Simulation summary

## As$_2$LaNi [Cmcm, no. 63]
r2SCAN results
ΔE$_f$: -1.01 eV per atom

## Pd$_9$SbSc$_2$ [P4/mmm, no. 123]
r2SCAN results
stiffness matrix element C$_{11}$: 230 GPa
stiffness matrix element C$_{12}$: 128 GPa
stiffness matrix element C$_{13}$: 130 GPa
stiffness matrix element C$_{33}$: 225 GPa
stiffness matrix element C$_{44}$: 83.4 GPa
stiffness matrix element C$_{66}$: 82.0 GPa

## LaO$_6$RuSr$_2$ [C2/m, no. 12]
r2SCAN results
absolute value of the nuclear quadrupole coupling constant of lanthanum: 46.4 MHz
max. NQR freq. (La): 9.94 MHz
V$_{zz}$ at the Ru nucleus: -0.57 ×10²¹ V/m²
Ru-site field-gradient asymmetry parameter: 0.71
absolute value of the nuclear quadrupole coupling constant of ruthenium: 6.34 MHz
max. NQR freq. (Ru): 1.76 MHz

## CuMg$_3$Pd$_4$ [R-3m, no. 166]
r2SCAN results
density of states at the Fermi energy: 0.39 per eV per atom

## K$_6$O$_7$Si$_2$ [P2$_1$/c, no. 14]
r2SCAN results
avg. Bader vol. (K): 19.7 Å³
avg. Bader vol. (Si): 2.9 Å³
avg. Bader vol. (O): 18.4 Å³

## AuKSe$_3$U [Cmcm, no. 63]
HSE06 results
theoretical energy gap: 1.78 eV

## AgLa$_5$Te$_8$ [I-4, no. 82]
r2SCAN+rVV10 results
electron density-of-states effective mass: 0.65 m_e
effective density of states in the conduction band at 300 K: 1.3e+19 cm⁻³
ΔE to next CB: 0.15 eV
effective hole mass: 1.3 m_e
density-of-states mass m$_d$* for holes: 4.6 m_e
effective valence band density of states (300 K): 2.5e+20 cm⁻³

## AgF$_6$Os [R-3, no. 148]
r2SCAN results
magnetization M: 0.00 μ_B/atom

## Sc4AuAl3 [P4/mmm]
r2SCAN results
Sc–Au nearest-neighbor distance: 2.91 Å
Sc–Al nearest-neighbor distance: 2.92 Å

## Hf$_4$InSn [Cmmm, no. 65]
r2SCAN results
average Hf Bader charge: 0.51 e
average In Bader charge: -0.70 e
average Sn Bader charge: -1.07 e

## Ca$_3$SbTe [Cmce, no. 64]
r2SCAN+rVV10 results
conduction-band effective mass: 0.67 m_e

## CuMnSe$_2$TeTl [P2$_1$/m, no. 11]
r2SCAN results
Cu atomic magnetic moment μ(Cu): -0.09 μB
Mn atomic magnetic moment μ(Mn): 3.67 μB
Te atomic magnetic moment μ(Te): -0.17 μB

## GaIr$_4$Zn$_3$ [I4/mmm, no. 139]
r2SCAN results
unscreened plasma frequency: 7.43 eV
root-mean-square Fermi velocity: 9.63 ×10⁵ m/s
ρ$_0$ × λ: 8.80 ×10⁻¹⁶ Ω m²
min. plasma freq.: 7.17 eV
maximum plasma energy ħω_p: 7.55 eV
product of resistivity and electron mean free path along the most favourable axis: 8.45 ×10⁻¹⁶ Ω m²

## Ag$_{10}$CaY [Pmmm, no. 47]
r2SCAN results
ρλ along the worst axis: 18.6 ×10⁻¹⁶ Ω m²

## InNi$_5$V [P4/mmm, no. 123]
r2SCAN results
L* (CIELAB colour): 87
a* (CIELAB colour): -1
b* (CIELAB color): 2
chroma in the CIE L*a*b* colour space: 3

## La2NI2Br [C2/m]
r2SCAN+rVV10 results
V$_{zz}$ at the N nucleus: 1.82 ×10²¹ V/m²
N-site field-gradient asymmetry parameter: 0.21
absolute value of the nuclear quadrupole coupling constant of nitrogen: 0.898 MHz
max. NQR freq. (N): 0.720 MHz
V$_{zz}$ at the Br nucleus: 7.40 ×10²¹ V/m²
Br-site field-gradient asymmetry parameter: 0.10